Calculated properties

At the r2SCAN level, orthorhombic Ga6Cu6Y [Immm] shows an average QTAIM atomic volume of Y of 15.0 Å^3, an average QTAIM atomic volume of Cu of 13.1 Å^3 and an average QTAIM atomic volume of Ga of 15.4 Å^3. According to r2SCAN, monoclinic RhZnCa2O6 [P21/c] has an elastic constant C11 of 217 GPa, an elastic constant C12 of 110 GPa, an elastic constant C13 of 113 GPa, an elastic constant C22 of 223 GPa, an elastic constant C23 of 121 GPa and an elastic constant C33 of 231 GPa. According to r2SCAN, CaY2HfO6 [R3] has a minimum Hf–O interatomic distance of 2.06 Å, a minimum Y–O interatomic distance of 2.20 Å and a minimum Ca–O interatomic distance of 2.28 Å. According to r2SCAN, tetragonal AlAuAg2 [I4/mmm] has an electron occupation of the 4d subshell per silver atom of 9.8, a normalized first moment of the occupied Ag 4d projected density of states about EF of -5.15 eV, an electron occupation of the 5d subshell per gold atom of 9.7, a normalized first moment of the occupied Au 5d projected density of states about EF of -5.12 eV, an electron occupation of the 3p subshell per aluminum atom of 2.5 and a normalized first moment of the occupied Al 3p projected density of states about EF of -3.94 eV. At the r2SCAN level, orthorhombic Hf3CTe [Cmcm] shows a N(EF) with SOC of 0.27 per eV per atom. At the r²SCAN+rVV10 level, orthorhombic arsenic monosulfide [P212121] shows an elastic constant C44 of 6.1 GPa, an elastic constant C55 of 5.0 GPa and an elastic constant C66 of 3.9 GPa. At the r²SCAN+U shifted to the HSE06 gap level, rhombohedral In2CeTlBr6 [R3] shows a direct absorption onset at α = 1 μm⁻¹ of 4.35 eV, a calculated absorption onset relative to the band gap of 0.50 eV, a direct absorption onset at α = 10 μm⁻¹ of 5.51 eV, a 589 nm absorption coefficient due to k-conserving transitions of 0.00 per μm and an ideal solar cell efficiency for a 0.5 μm thick absorber with direct absorption only of 0.0 %. At the r2SCAN level, BaUZrO6 [P-31c] shows an electron occupation of the 4d subshell per zirconium atom of 1.7, a Zr 4d-band center vs. VBM (occupied states) of -2.65 eV, an electron occupation of the 2p subshell per oxygen atom of 4.8 and an O 2p-band center vs. VBM (occupied states) of -1.83 eV. According to r²SCAN+rVV10 shifted to the HSE06 gap, trigonal Mg3Cd2O6H2 [P-3m1] has a real part of the refractive index at 589 nm with the electric field perpendicular to c of 1.86 and an index of refraction along c at a wavelength of 589 nm of 1.92. At the r²SCAN+rVV10 level, tetragonal Sn3SbTe2 [I4mm] shows a wavelength at the reflectance minimum of 530 nm and a R at the reflectance dip of 69 %. According to r²SCAN+rVV10, trigonal SnAu2Te3 [P-3m1] has an Au 5d projected DOS at the Fermi level (states/eV per Au atom) of 0.14, a Sn 5s projected DOS at the Fermi level (states/eV per Sn atom) of 0.074, a Sn 5p projected DOS at the Fermi level (states/eV per Sn atom) of 0.35, a Te 5s projected DOS at the Fermi level (states/eV per Te atom) of 0.023 and a Te 5p projected DOS at the Fermi level (states/eV per Te atom) of 0.45. According to r²SCAN+U+rVV10 shifted to the HSE06 gap, monoclinic Mn4Co2MgO12 [C2] has a long-wavelength index of refraction of 2.35, an ε_inf of 5.53, a RI at 589 nm of 2.47, a Δn (long-wavelength limit) of 0.388, a birefringence value (Δn) at λ = 589 nm of 0.445 and an Abbe value of 15. According to r²SCAN+rVV10, monoclinic Pd2CuF6 [C2/c] has a ΔEf of -1.4 eV/atom. At the r²SCAN+rVV10 level, hexagonal LuHCl2 [P63/mmc] shows a minimum Lu–H interatomic distance of 2.09 Å and a minimum Lu–Cl interatomic distance of 2.72 Å. At the r²SCAN+rVV10 level, 2H-vanadium ditelluride [P63/mmc] shows a bulk modulus B of 37 GPa. At the r2SCAN level, rhombohedral CuAsS2 [R-3] shows an electron occupation of the 3d subshell per copper atom of 9.7, a Cu 3d-band center vs. VBM (occupied states) of -1.97 eV, an electron occupation of the 4s subshell per arsenic atom of 1.8, an As 4s-band center vs. VBM (occupied states) of -10.99 eV, an electron occupation of the 4p subshell per arsenic atom of 2.8 and an electron occupation of the 3p subshell per sulfur atom of 4.6. According to r²SCAN+U, monoclinic Ag3NiP2O8 [C2/m] has a ΔEf of -1.6 eV/atom. At the r²SCAN+rVV10 level, triclinic C11H11IN4O [P-1] shows an energy above the convex hull of 220 meV/atom, a cohesive energy Ec of 4.89 eV/atom, a density of 1.95 g cm⁻³ and a spin-orbit-corrected formation energy per atom of -0.102 eV/atom. According to r2SCAN, tetragonal Al4Au4La [P42/nmc] has a minimum Au–Al interatomic distance of 2.56 Å and a minimum La–Au interatomic distance of 3.27 Å. According to r2SCAN, orthorhombic NiLa5Ge2 [Pbam] has a R(450 nm) of 48 %, a R(550 nm) of 51 %, a R(633 nm) of 52 % and a R(650 nm) of 52 %. At the r²SCAN+rVV10 level, tetragonal BiPt4Ba2Sb3 [P-4m2] shows an unscreened Drude ħω_p of 3.89 eV, an unscreened plasma energy (minimum over polarisation directions) of 2.36 eV, a lowest bulk plasmon energy of 12.19 eV, a plasmonic FOM (−Re ε/Im ε) at 633 nm of 0.26, a solar absorptivity of the opaque material of 44 % and a T_vis of a 10 nm film of 39 %. According to r2SCAN, tetragonal SnGa9Y2 [P4/mmm] has an Y 4d projected DOS at the Fermi level (states/eV per Y atom) of 0.53, a Ga 4s projected DOS at the Fermi level (states/eV per Ga atom) of 0.11, a Ga 4p projected DOS at the Fermi level (states/eV per Ga atom) of 0.29, a Sn 5s projected DOS at the Fermi level (states/eV per Sn atom) of 0.086 and a Sn 5p projected DOS at the Fermi level (states/eV per Sn atom) of 0.32. At the r2SCAN level, Y3Zn2Ga9 [Immm] shows an Y 4d projected DOS at the Fermi level (states/eV per Y atom) of 0.40, a Zn 3d projected DOS at the Fermi level (states/eV per Zn atom) of 0.010, a Ga 4s projected DOS at the Fermi level (states/eV per Ga atom) of 0.039 and a Ga 4p projected DOS at the Fermi level (states/eV per Ga atom) of 0.15. At the r²SCAN+U shifted to the HSE06 gap level, cubic NiHgRb2F6 [Fm-3m] shows a long-wavelength index of refraction of 1.59, an ε_inf of 2.53, a RI at 589 nm of 1.61, an Abbe value of 41, a direct absorption onset at α = 1 μm⁻¹ of 4.64 eV and a calculated absorption onset relative to the band gap of 1.12 eV.